DFT results

| compound | symmetry | case | functional | remark | surface energy per unit area [J m-2] |
|---|---|---|---|---|---|
| C54 TiSi2 | Fddd | (010) surface, 8.2 Å film | PBE | doubtful: it includes the strain energy of another functional's geometry | 1.90 |